Simulation summary

Be3ZnTe4 (P-43m) was studied in SevenNet-0+D3(BJ) (machine-learned potential), where its formation energy referenced to the F-43m phases of ZnTe and BeTe equals 20.73 meV/atom.
CaZn2Ge2 (C2/m) (at the lattice parameters of SrZn2Ge2) was studied in DFT (r2SCAN), where its ⟨d_NN⟩ equals 2.683 Å and its average Ca-site bond length (16 nearest neighbors) equals 3.389 Å.